Simulation summary

formula	system	functional	remark	a_iso(²⁷Al) [MHz]	b(²⁷Al) = (A∥ − A_iso)/2 [MHz]
AlN	Mg–Y defect pair (Mg(Al)–Y(Al)), charge 0, spin 1/2, about Cs symmetry, nucleus: Al with 4 N at 1.85 to 1.88 Å, 1.87 Å from the atom with the most spin, mean of 2 alike	HSE06	the isotropic part lacks core polarization	-26.3	0.78
alpha-Al2O3	Ca–N defect pair (Ca(Al)–N(O)), charge +1, spin 1/2, about C1 symmetry, nucleus: Al with 6 O at 1.83 to 2.01 Å, 2.63 Å from the atom with the most spin	DD-PBE0 on HSE06 geometries	this charge is never the stable one; the isotropic part lacks core polarization	15.7	1.68